Simulation summary

r2SCAN predicts that strontium tungsten oxide (Sr3WO6) in R-3 has an electron effective mass of 1.60 m_e.
r2SCAN+rVV10 predicts that C12H19N5O2 in P-1 has an elastic stiffness C24 of -1.9 GPa, an elastic stiffness C25 of 1.8 GPa, an elastic stiffness C26 of 1.9 GPa, an elastic stiffness C34 of -1.0 GPa, an elastic stiffness C35 of 3.0 GPa and an elastic stiffness C36 of -0.2 GPa.